Computed values

## GeO4Si [Cc, #9], -0.8% biaxial strain in the (001) plane
MACE-MPA-0 (machine-learned potential) results
strain-induced change in total energy: 0.466 meV/atom
mean in-plane normal stress in the tension-positive convention: -0.572 GPa

## AlAsGaN [Pmm2, #25]
PBE results
DOS near EF (about ±0.4 eV): 0.142 states/eV per atom